| crystal | symmetry | case | method | remark | result |
|---|---|---|---|---|---|
| V6CN2 | P-31m | - | HSE | - | formation energy from the elements -1.0 eV/atom |
| Li2MgZnN2 | R3m | - | optB88-vdW | - | orientationally averaged effective hole mass (harmonic average) 0.444 m₀ |
| HfZrS2Se2 | P1 | - | DFT-LDA | - | calculated energy gap 0.5 eV |
| BaMgCu2 | C2/m | - | r²SCAN | - | atomic volume 25 Å³/atom |
| Ga3AlP4 | P3m1 | - | DFT-LDA | - | formation energy from the elements -0.5 eV/atom |
| HgZn3Se2Te2 | Pm | - | r²SCAN | - | orientationally averaged effective hole mass (harmonic average) 0.169 m₀ |
| InGaSSe | Pmn21 | - | PET-MAD-S 1.6 (machine-learned potential) | doubtful: it relaxed to a cell whose proportions differ from the given one's by over 8% | bulk elastic modulus 23 GPa |
| wurtzite CdS | P63mc | at 1.5 GPa | r²SCAN | - | volume change -2.293 % |
| CsRbLi2Hg2Se4 | Cmm2 | - | vdW-DF3-opt2 | doubtful | orientationally averaged effective hole mass (harmonic average) 1.246 m₀ |
| Sc3Ni2Zn | P4/mmm | - | r²SCAN | - | lowest zone-centre optic mode frequency (negative when imaginary) 93.57 cm-1 |
| Co2AlGe2 | P-3m1 | - | HSE | - | lowest zone-centre optic mode frequency (negative when imaginary) 158.0 cm-1 |
| Ba4SbTe2Br | I4/mmm | - | HSE | - | formation energy from the elements -1.9 eV/atom |
| W2Cr3Mo | Amm2 | - | optB88-vdW | - | electronic DOS in a window of about ±0.2 eV centered on the Fermi energy 0.687 states/eV per atom |
| Hf4NbVC6 | C2/m | - | r²SCAN | - | lowest zone-centre optic mode frequency (negative when imaginary) 102.7 cm-1 |
| CdSnAsSb | R3m | +4.5% uniaxial strain along [0001] | GGA-PBEsol | - | electronic DOS in a window of about ±0.2 eV centered on the Fermi energy 0.109 states/eV per atom; energy relative to the unstrained structure 11.88 meV per atom; σ (uniaxial, tension positive) 2.655 GPa |
| Al3BN2P2 | P-4m2 | at 8 GPa | optB88-vdW | - | calculated energy gap 0.5 eV |
| Li2CaMgBr4Cl2 | P1 | - | r²SCAN | - | static dielectric constant κ 9 |
| Al2BSb3 | I-4m2 | - | mBJ | - | calculated energy gap 0.6 eV |
| BeZn3S4 | P-43m | - | PBEsol+D3(BJ) | - | orientationally averaged effective hole mass (harmonic average) 0.460 m₀; arithmetic mean of the Voigt and Reuss shear moduli 40.12 GPa; Hill Young's modulus EH 104.5 GPa; elastic stiffness coefficient c11 121.8 GPa; elastic stiffness coefficient c12 71.29 GPa; elastic stiffness coefficient c44 54.72 GPa |
| Ba2MgTe2I2 | I4/mmm | - | LAK | - | atomic volume 42 Å³/atom |
| Tl6AsPO8 | P3 | - | GGA-PBEsol | - | bulk elastic modulus 10 GPa |
| MgCd2ZnTe4 | Cm | - | DFT-LDA | - | orientationally averaged effective hole mass (harmonic average) 0.292 m₀; arithmetic mean of the Voigt and Reuss shear moduli 13.15 GPa; Hill Young's modulus EH 36.25 GPa; highest zone-center phonon frequency of the computed cell 284.6 cm-1; polycrystalline Poisson's ratio ν (Hill average) 0.378; polycrystalline longitudinal sound velocity 3.488 km s⁻¹ |
| PtPd2Cu | P4/mmm | - | HSEsol | - | bulk elastic modulus 212 GPa |
| Ta5Rh | P4/mmm | +1% biaxial strain in the (001) plane | GGA-PBEsol | - | electronic DOS in a window of about ±0.2 eV centered on the Fermi energy 0.810 states/eV per atom; energy relative to the unstrained structure 3.175 meV per atom; half-trace of the in-plane stress tensor (compression negative) 3.042 GPa |
| Zr2Co2Au | Immm | - | AM05 | - | electronic DOS in a window of about ±0.2 eV centered on the Fermi energy 0.888 states/eV per atom; spin polarization near EF -5.15 %; maximum local spin moment 0.333 μ_B |
| LaTi2Ir2 | I4/mmm | - | GGA-PBEsol | - | atomic volume 20 Å³/atom |
| 1T-ZrTe2 | P-3m1 | +3% uniaxial strain along [11-20] | r²SCAN | - | electronic DOS in a window of about ±0.2 eV centered on the Fermi energy 0.193 states/eV per atom; avg. Fermi velocity vF 3.652 10⁵ m/s |
| CuAu2In4 | R-3m | - | r²SCAN | - | atomic volume 22 Å³/atom |
| SbSe2S3F | P1 | - | rVV10 | - | bulk elastic modulus 18 GPa |
| Zr2PtS3Se3 | P3m1 | - | SevenNet-l3i5+D3(BJ) (machine-learned potential) | without LO-TO splitting | ω_max(Γ) 351 cm-1 |
| double perovskite Sr2CrSbO6 | C2/m | - | optPBE-vdW | - | atomic volume 13 Å³/atom |
| MoWSi4 | Cmmm | on the lattice of MoWGe4 | HSE | - | calculated energy gap 0.0 eV |